Simulation summary

KLi2LuSb2 (P-3m1), (11-20) surface, 9.2 Å film | rMS-RPBEl | calculated minimum vertical band gap 1.245 eV
wurtzite-derived Mg2SbN3, (100) surface, 10.3 Å film | HSE12 | calculated minimum vertical band gap 3.125 eV